Computed values

compound & symmetry & system & method & density of states within about 0.4 eV of the Fermi level [states/eV per atom] \\
\hline
tetragonal Se5 Sr4 Y1 & I4/m & Hf_Sr center, 1 in 16 & N12 & 0.249 \\
orthorhombic Ga4 N1 P3 & Pmm2 & Te_P center (site 2 of 2), 1 in 12 & DFT (PBEsol) & 0.104 \\
Cu14ZnSn & Amm2 & neutral Cu vacancy (site 5 of 7), 48-atom cell & DFT (r2SCAN) & 0.297 \\
monoclinic Mo2 N4 Ta1 W1 & C2 & neutral N_i center, 24-atom cell & DFT (PBEsol) & 0.401 \\
hexagonal Al3 Ir1 & P63/mmc & Pt_Ir center, 5.56% Pt & hybrid DFT (HSE06) & 0.180 \\
monoclinic Nb1 S1 Se1 & Cm & - & rev-vdW-DF2 & 0.743 \\
tetragonal Ru3 Ta4 W1 & I4/mmm & neutral Va_Ru center (14-fold site), 32-atom cell & HSE03 & 0.532 \\
hexagonal Ge3 Y5 & P63/mcm & Sc_Ge center, 8.33% Sc & DFT (PBEsol) & 0.822 \\